Simulation summary

MgSc3GeN5 (space group P1) / DFT-r2SCAN / formation energy: -1.54 eV/atom
SrCu4O3 (space group Pmma) / DFT-r2SCAN / formation energy: -1.14 eV/atom
Mg2SiO4 (space group P4/nmm) / DFT-r2SCAN / formation energy: -2.80 eV/atom; vs lab value: Mg2SiO4 (forsterite, Pnma): formation enthalpy = -520.4 kcal/mol, or -3.224 eV/atom (298 K)
BiMoSbSe5 (space group P21/c) / r2SCAN+rVV10 / formation energy: -0.46 eV/atom
CaAgTe2 (space group P1) / DFT-r2SCAN / formation energy: -0.98 eV/atom
chalcopyrite LiGaTe2 / r2SCANh / formation energy: -0.78 eV/atom
Cu5Sn2Ta2Te10 (space group P-4) / r2SCAN+rVV10 / formation energy: -0.26 eV/atom
V2O3 (space group C2/c) / r2SCANh / formation energy: -2.84 eV/atom; vs lab value: V2O3 (R-3c): formation enthalpy = -1219 kJ/mol, or -2.527 eV/atom (298 K)
Mg3NTe2 (space group Cm) / r2SCAN+rVV10 / formation energy: -0.72 eV/atom
Ti3NbAs5 (space group C2/m) / r2SCAN+rVV10 / formation energy: -0.78 eV/atom
Ta4PtC3 (space group P63/mmc) / DFT-PBEsol / formation energy: -0.68 eV/atom
Cu7Ga4 (space group Pmm2), spin-restricted / DFT-r2SCAN / formation energy: -0.09 eV/atom